Simulation summary

HSE06 gives the O-site F dopant in a-InGaZnO₄ (3 K/ps quench) (O site with Zn–O = 1.98 Å and In–O = 2.15, 2.17, 2.19 Å before defect formation) (remark: a learned potential made the glass; not checked against measurements; one site in one model) an O-vacancy filling reaction energy vs. ½F₂ (q_empty = 0, q_filled = +1, E_F at CBM, favorable below zero) of -5.02 eV and an O-vacancy filling reaction energy vs. ½F₂ (q_empty = +2, q_filled = +1, E_F at CBM, favorable below zero) of -4.42 eV.